DD-PBE0 on HSE06 geometries gives the complex formed by Zn-site Na and O-site N (NaZn–NO) in wurtzite ZnO (P6₃mc) (charge -1, spin 1/2, about C3v symmetry, nucleus: Zn with 1 N at 1.93 Å and 3 O at 1.98 to 2.01 Å, 1.93 Å from the atom with the most spin, mean of 3 alike) (remark: the isotropic part lacks core polarization) an isotropic hyperfine coupling constant of ⁶⁷Zn of -27.1 MHz and a ⁶⁷Zn dipolar hyperfine coupling T (A∥ = a_iso + 2T) of -2.21 MHz.